Computed values

Cd2ZnS3 [P63mc, #186], (10-10) surface, film thickness 3.5 Å by PBEsol => IP 5.69 eV
Hf3MoFe8 [Cm, #8] by BEEF-vdW => density of states within about 0.4 eV of the Fermi energy 1.135 states/eV per atom, electron spin polarization in an energy window around E_F -8.28 %, highest spin magnetic moment among all atomic sites 1.730 μ_B
Hf3Cu4Si2 [P-62m], (10-10) surface, 10.8 Å film by r²SCAN => density of states within about 0.2 eV of the Fermi energy 0.536 states/eV per atom
Ca3Au4Ge2 [C2/m], (110) surface, 8.2 Å film by WC => density of states within about 0.2 eV of the Fermi energy 0.421 states/eV per atom
V7Cr [I4/mmm, #139] by r2SCAN+rVV10 => formation energy from the elements 0.02 eV atom⁻¹
B3N2As [P3m1, #156], Ge_{As} (site 2 of 2), 1 of 8 replaced by r²SCAN => density of states within about 0.4 eV of the Fermi energy 0.074 states/eV per atom
Zr2Co2Au [P4/mbm] by SevenNet-l3i5 (machine-learned potential) (remark: without LO-TO splitting) => maximum zone-center phonon frequency (no LO-TO splitting) 235 1/cm
CoNiCu2 [R3m, #160], (11-20) surface, film thickness 5.0 Å by PBEsol => net spin moment 0.60 μB per atom
AgCu2Al2 [P4/mbm] by r²SCAN => formation energy from the elements -0.10 eV atom⁻¹
Sc2Rh5AlB2 [P4/mbm, #127], neutral Rh_{Al}, 40-atom supercell, elemental reference states by r²SCAN => defect formation energy 3.29 eV
VIr8, (110) film, about 11 Å thick ({100} on the underlying cubic axes) by HSE06 => density of states within about 0.2 eV of the Fermi energy 0.825 states/eV per atom
LiTaCoGa [F-43m, #216] by MACE-MPA-0 (machine-learned potential) => minimum optical phonon frequency ω_min at the Γ point (imaginary modes negative) 174.8 1/cm